DFT results

- β-trisilicon tetranitride, Ti_Si–P_Si complex, charge -2, spin 1/2, about C1 symmetry, nucleus: Si with 4 N at 1.67 to 1.77 Å, 2.96 Å from the atom with the most spin: PBEsol on HSE06 geometries ∫(ρ↑ − ρ↓) dV over the atom's Voronoi cell 0.006 electrons
- 4H-carborundum (space group P63mc), O_i–Ga_Si complex, 4H polytype, charge 0, spin 1/2, on the quasi-cubic site of Si, about Cs symmetry, nucleus: C with 1 O at 1.35 Å and 2 Si at 1.81 Å, with the most spin: r2SCAN on HSE06 geometries ∫(ρ↑ − ρ↓) dV over the atom's Voronoi cell 0.660 electrons